Within HSE06 + transition-state theory with a kT/h prefactor, an O vacancy near the interface of SiO2 on the polar faces of 4H-SiC (3.1 Å into the amorphous SiO2 from interface 1, the Si face, (0001), of 4H-SiC against SiO2, total charge 0, reaction: Si-Si + a free H atom → Si• + H-Si, or a bridge of H) (remark: one path at one site in one model; the reactants have a lower arrangement; not checked against measurements) is found to have a log₁₀ of the forward reaction rate (s⁻¹) including zero-point energy at 125 °C of 1.6 and a log₁₀ of the forward reaction rate (s⁻¹) including zero-point energy at 400 °C of 6.4.